Au₂GaTi₃ in P4/mmm
functional: r²SCAN
real relative permittivity (n² − k²) at 633 nm: 0.89
imaginary relative permittivity (2nk) at 633 nm: 16

Y2MnCuC in P4/mmm
functional: r²SCAN
real relative permittivity (n² − k²) at 633 nm: 3.3
imaginary relative permittivity (2nk) at 633 nm: 12

ZrPt7Ge2 in I4/mmm
functional: r²SCAN
real relative permittivity (n² − k²) at 633 nm: 16
imaginary relative permittivity (2nk) at 633 nm: 34

SrCa6Sn3N2 in Cmmm
functional: r²SCAN
real relative permittivity (n² − k²) at 633 nm: 10
imaginary relative permittivity (2nk) at 633 nm: 9.9

Ag₃Ge₄Sr₂Zn in P4̄m2
functional: r²SCAN
real relative permittivity (n² − k²) at 633 nm: -2.8
imaginary relative permittivity (2nk) at 633 nm: 5.8

Ca₃P₃Pt₂ in Cmcm
functional: r²SCAN
real relative permittivity (n² − k²) at 633 nm: 7.5
imaginary relative permittivity (2nk) at 633 nm: 9.3

B₂La₅N₆ in C2/m
functional: r²SCAN
real relative permittivity (n² − k²) at 633 nm: 6.5
imaginary relative permittivity (2nk) at 633 nm: 2.9

Ga₂IrSr in Cmcm
functional: r²SCAN
real relative permittivity (n² − k²) at 633 nm: -7.3
imaginary relative permittivity (2nk) at 633 nm: 15

GeMgNi₂ in P6₃/mmc
functional: r²SCAN
real relative permittivity (n² − k²) at 633 nm: -6.7
imaginary relative permittivity (2nk) at 633 nm: 17

PtTaZn in P6̄2m
functional: r²SCAN
real relative permittivity (n² − k²) at 633 nm: 8.8
imaginary relative permittivity (2nk) at 633 nm: 26

Pd₅Pt₆Sb in Immm
functional: r²SCAN
real relative permittivity (n² − k²) at 633 nm: -15
imaginary relative permittivity (2nk) at 633 nm: 22

B₂CrRh₅Sc₂ in P4/mbm
functional: r²SCAN
real relative permittivity (n² − k²) at 633 nm: 1.8
imaginary relative permittivity (2nk) at 633 nm: 23

In₅LaRh in P4/mmm
functional: r²SCAN
real relative permittivity (n² − k²) at 633 nm: -3.8
imaginary relative permittivity (2nk) at 633 nm: 25

CoPZr in Pnma
functional: r²SCAN
real relative permittivity (n² − k²) at 633 nm: 5.4
imaginary relative permittivity (2nk) at 633 nm: 24

GaPt₆Zr in P4/mmm
functional: r²SCAN
real relative permittivity (n² − k²) at 633 nm: 4.4
imaginary relative permittivity (2nk) at 633 nm: 30

AlCu₅Pt₆ in Cmmm
functional: r²SCAN
real relative permittivity (n² − k²) at 633 nm: -6.3
imaginary relative permittivity (2nk) at 633 nm: 16

BiHfSe in P3m1
functional: r²SCAN+rVV10
real relative permittivity (n² − k²) at 633 nm: 0.26
imaginary relative permittivity (2nk) at 633 nm: 13

La₂Pd₅Pt₅ in Pmmm
functional: r²SCAN
real relative permittivity (n² − k²) at 633 nm: -6.7
imaginary relative permittivity (2nk) at 633 nm: 26

HfNiPd2 in P4/mmm
functional: r²SCAN
real relative permittivity (n² − k²) at 633 nm: 28
imaginary relative permittivity (2nk) at 633 nm: 49

Ta2Rh9Zn in P4/mmm
functional: r²SCAN
real relative permittivity (n² − k²) at 633 nm: 0.32
imaginary relative permittivity (2nk) at 633 nm: 34

IrSn₂Zr₆ in P6̄2m
functional: r²SCAN
real relative permittivity (n² − k²) at 633 nm: -0.40
imaginary relative permittivity (2nk) at 633 nm: 20

SrTe₄Zr in Cmcm
functional: r²SCAN+rVV10
real relative permittivity (n² − k²) at 633 nm: 6.2
imaginary relative permittivity (2nk) at 633 nm: 8.7

Ba₂Cu₅Zn₅ in Pmmm
functional: r²SCAN
real relative permittivity (n² − k²) at 633 nm: -11
imaginary relative permittivity (2nk) at 633 nm: 12

As₃CZr₅ in P6₃/mcm
functional: r²SCAN
real relative permittivity (n² − k²) at 633 nm: 0.16
imaginary relative permittivity (2nk) at 633 nm: 22

LaRh₂Zn₉ in I4₁/amd
functional: r²SCAN
real relative permittivity (n² − k²) at 633 nm: -6.9
imaginary relative permittivity (2nk) at 633 nm: 19

Au₂Ga₈Zn in C2/m
functional: r²SCAN
real relative permittivity (n² − k²) at 633 nm: -20
imaginary relative permittivity (2nk) at 633 nm: 34

CaPdBN in P4/nmm
functional: r²SCAN
real relative permittivity (n² − k²) at 633 nm: 7.0
imaginary relative permittivity (2nk) at 633 nm: 5.3

NS₂Se₃Y₆ in C2/m
functional: r²SCAN
real relative permittivity (n² − k²) at 633 nm: -4.3
imaginary relative permittivity (2nk) at 633 nm: 7.7

AuInPr in P6̄2m
functional: r²SCAN
real relative permittivity (n² − k²) at 633 nm: 1.9
imaginary relative permittivity (2nk) at 633 nm: 24

Cu₅Sn in Cmmm
functional: r²SCAN
real relative permittivity (n² − k²) at 633 nm: -12
imaginary relative permittivity (2nk) at 633 nm: 8.0

LaCrC in P4/nmm
functional: r²SCAN+rVV10
real relative permittivity (n² − k²) at 633 nm: 5.1
imaginary relative permittivity (2nk) at 633 nm: 17

MnPt₂Zr in I4/mmm
functional: r²SCAN
real relative permittivity (n² − k²) at 633 nm: -4.8
imaginary relative permittivity (2nk) at 633 nm: 24